DFT results

GGA-PBEsol predicts that the (20-21) surface of BaAg3AlSi [P-6m2] has an E<sub>surf</sub> of 0.73 J m-2.
r²SCAN predicts that TaCoZn<sub>2</sub> (111) [Fm-3m] (remark: perhaps lowered by a distortion) has an E<sub>surf</sub> of 1.22 J m-2.
r²SCAN gives the (213) surface of Ni2Be6Si [I41/amd] (no spin) an E<sub>surf</sub> of 2.19 J m-2.
r2SCAN+rVV10 predicts that KAgSe (011) [Cmcm] has an E<sub>surf</sub> of 0.40 J m-2.
r²SCAN predicts that Rb<sub>3</sub>KLi<sub>2</sub>Fe<sub>2</sub>F<sub>12</sub> (01-15) [R3m] (remark: may be polar) has an E<sub>surf</sub> of 0.47 J m-2.
r²SCAN predicts that Mg<sub>2</sub>GaSbN<sub>4</sub> (110) [Pmn2<sub>1</sub>] has an E<sub>surf</sub> of 1.44 J m-2.
r²SCAN gives Sr<sub>2</sub>Bi<sub>2</sub>ZnTi<sub>3</sub>O<sub>12</sub> (131) [Cmm2] an E<sub>surf</sub> of 1.03 J m-2.
GGA-PBEsol predicts that the (11-20) surface of YGaAl [P63/mmc] has an E<sub>surf</sub> of 1.37 J m-2.
r²SCAN gives Fe<sub>3</sub>Ge<sub>4</sub>Sb<sub>3</sub> (100) [Im-3m] an E<sub>surf</sub> of 0.60 J m-2.
r²SCAN gives Sc<sub>4</sub>Rh<sub>3</sub>Ir (104) [I4/mmm] an E<sub>surf</sub> of 2.03 J m-2.
r2SCAN+rVV10 predicts that Ge<sub>3</sub>SbTe<sub>2</sub> (0001) [P-3m1] has an E<sub>surf</sub> of 0.42 J m-2.
r2SCAN+U gives a (111)-oriented BaNiO2 surface [Cmcm] (no spin) an E<sub>surf</sub> of 1.13 J m-2.
r2SCAN+rVV10 gives the (100) surface of NaSiAsS [Amm2] an E<sub>surf</sub> of 0.12 J m-2.
r²SCAN predicts that Hf<sub>2</sub>IrAl<sub>3</sub> (111) [Ama2] has an E<sub>surf</sub> of 2.12 J m-2.
r²SCAN predicts that wurtzite zinc telluride (21-30) [P6<sub>3</sub>mc] has an E<sub>surf</sub> of 0.28 J m-2. Experiment gives ZnTe (F-43m) a surface energy of 0.56 J/m² ((110) face, fracture energy, fracture experiments).
r²SCAN predicts that Ta<sub>5</sub>Ga<sub>3</sub>C (0001) [P6<sub>3</sub>/mcm] has an E<sub>surf</sub> of 2.73 J m-2.
r2SCAN+U predicts that Mg<sub>3</sub>NiSi<sub>2</sub>O<sub>8</sub> (01-18) [R-3m] has an E<sub>surf</sub> of 1.91 J m-2.
GGA-PBEsol predicts that the (10-11) surface of Cr3CoBe3B2 [P-62m] has an E<sub>surf</sub> of 3.43 J m-2.
r2SCAN+rVV10 gives anti-Th3P4-type Pr<sub>4</sub>As<sub>3</sub> (100) an E<sub>surf</sub> of 1.19 J m-2.
r²SCAN predicts that BeB<sub>2</sub>C<sub>2</sub> (100) [Pbcn] (remark: may be polar) has an E<sub>surf</sub> of 1.85 J m-2.
r2SCAN+rVV10 predicts that the (001) surface of MgCd2As2 [P42/nmc] has an E<sub>surf</sub> of 0.72 J m-2.
r²SCAN predicts that Al<sub>2</sub>SnTe (110) [I-42d] has an E<sub>surf</sub> of 0.57 J m-2.
r²SCAN predicts that the (001) surface of BiSc2O2 [I4/mmm] has an E<sub>surf</sub> of 0.81 J m-2.
r2SCAN+U gives MgTi(BO<sub>3</sub>)<sub>2</sub> (2-1-16) [R-3] an E<sub>surf</sub> of 1.07 J m-2.